Calculated properties

We ran BEEF-vdW on substitutional S on the Se site in MoCu$_3$Se$_4$ (space group P$\bar{4}$3m, #215) (1 in 16) (remark: doubtful: it includes the strain energy of another functional's geometry) and found that its substitution energy E$_{sub}$ is -0.29 eV.
When a neutral Ta vacancy (site 3 of 3) in Ta5As2P3 (space group P-6m2) (30-atom cell, from the pure elements) is calculated with r²SCAN+SOC (remark: doubtful: it includes the strain energy of another functional's geometry), the E$_{form}$ is 4.46 eV.
When BaAlGeF(101) surface (space group P4/nmm, #129) (11.6 Å film) is calculated with r2SCAN meta-GGA, the E$_{vac}$ − E$_{VBM}$ is 2.11 eV.
When MoNi$_4$(101) surface (space group I4/m, #87) (8.9 Å film) is calculated with DFT (PBEsol), the D(E) averaged from about 0.2 eV below to about 0.2 eV above E$_F$ is 1.055 states/eV per atom.
We ran HSE06 hybrid DFT on substitutional Ti on the Sn site in kesterite-type CZTS (1 in 5) and found that its a-axis lattice constant is 5.437 Å, its lattice parameter c is 10.84 Å, its mean distance between the dopant and its 4 nearest neighbours is 2.287 Å and its relative change in mean atomic volume is -0.981 %.
We ran vdW-DF2 on Ta$_6$Ru$_5$Rh (space group C2/m, #12) and found that its D(E) averaged from about 0.4 eV below to about 0.4 eV above E$_F$ is 0.657 states/eV per atom.
When Mg$_3$La$_4$ (space group Cmmm, #65) is calculated with optB88-vdW, the D(E) averaged from about 0.4 eV below to about 0.4 eV above E$_F$ is 1.512 states/eV per atom.
We ran N12-SX on arsenopyrite-type FeAsTe(100) surface (11.2 Å film) and found that its calculated electronic band gap is 1.42 eV.
We ran r²SCAN+D3(BJ) on copper stannate (space group Pmma, #51) and found that its ΔE$_f$ is -1.23 eV/atom.
When a freestanding sheet of ScSe$_2$ (space group P$\bar{1}$, #2) (1 layer) is calculated with rVV10, the E$_{vac}$ − E$_{VBM}$ is 6.14 eV.
We ran OFR2 on substitutional In on the Au site (3-fold site) in Sr$_2$Au$_6$Ge$_3$ (space group P31m, #157) (1 in 18) and found that its D(E) averaged from about 0.4 eV below to about 0.4 eV above E$_F$ is 0.374 states/eV per atom.
We ran HISS+SOC on Al2Te5 (space group C2/m) and found that its calculated electronic band gap is 1.53 eV.
We ran HSEsol on DyTl (space group Pm-3m) and found that its magnetization M is 2.48 μB/atom.
We ran DFT (PBEsol) on the (110) surface of NbIr5Ga4 (space group P4/mmm) (8.3 Å film) and found that its WF is 4.93 eV.
We ran HSE06 hybrid DFT on substitutional Mn on the Al site in B8 aluminum arsenide (1 in 18) (remark: doubtful) and found that its D(E) averaged from about 0.4 eV below to about 0.4 eV above E$_F$ is 0.156 states/eV per atom.
We ran r²SCAN+rVV10 on substitutional Bi on the Cd site in cadmium silicon phosphide chalcopyrite (1 in 10) and found that its calculated width of the largest electronic gap close to E$_F$ is 0.471 eV and its calculated highest occupied to lowest unoccupied eigenvalue gap is 0.000 eV. Measurements on undoped CdSiP2 (chalcopyrite, I-42d) find a band gap of 2.2 eV (298 K).